Simulation summary

Within r²SCAN, Ni2IrGe (P4/mmm) is found to have a spin-wave stiffness coefficient of 469 meV Å² and an exchange stiffness coefficient of 3.4 pJ/m. VCr2Ru (F-43m) was studied in r²SCAN, where its spin-wave stiffness coefficient equals 6860 meV Å² and its exchange stiffness coefficient equals 53 pJ/m. Within r²SCAN, half-Heusler NbCoSb (F-43m) is found to have a spin-wave stiffness coefficient of 728 meV Å² and an exchange stiffness coefficient of 5.5 pJ/m. Within r²SCAN, RbCr2HfO8 (C2/m) is found to have a spin-wave stiffness coefficient of 396 meV Å² and an exchange stiffness coefficient of 0.75 pJ/m.